DFT results

| formula | space group | system | method | E$_{surf}$ [J m-2] |
|---|---|---|---|---|
| Si$_3$TeO$_9$ (10$\bar{1}$2) surface | #176 | - | r²SCAN | 1.3 |
| ZnMg$_3$O$_4$ (100) surface | #221 | - | r²SCAN | 1.0 |
| Ti$_4$HfN$_5$ (10$\bar{1}$3) surface | #194 | - | r²SCAN | 2.2 |
| GaCuTiGe (010) surface | #47 | - | r²SCAN | 1.3 |
| Ir$_3$Y$_4$ (332) surface | #220 | - | r²SCAN | 1.3 |
| Y2AcS4 | Cmcm | (001) surface | GGA-PBEsol | 0.7 |
| Y$_2$BaO$_4$ (001) surface | #62 | - | r²SCAN | 0.9 |
| Ti3Re2AuHg | Cmmm | (010) surface | r²SCAN | 1.1 |
| W$_{11}$HfSc$_7$SbO$_{48}$ (010) surface | #1 | - | r²SCAN | 0.6 |
| Ni$_2$NbLaSi$_2$ (10$\bar{1}$2) surface | #187 | spin-unpolarized | r²SCAN | 1.8 |
| TiAlLaCaO$_6$ (11$\bar{3}$) surface | #7 | - | r²SCAN | 1.4 |
| AcSr$_4$AsSe$_4$ (110) surface | #139 | - | r2SCAN+rVV10 | 0.6 |
| Mg3ZrS4 | P63/mmc | (10-10) surface | r²SCAN | 0.9 |
| La2RhTaO7 | Imma | (100) surface | r²SCAN | 1.2 |
| orthorhombic perovskite HfCdO$_3$ (001) surface | - | - | r²SCAN | 1.3 |
| BiPt$_5$Pd$_2$ (100) surface | #139 | - | r2SCAN+rVV10 | 1.8 |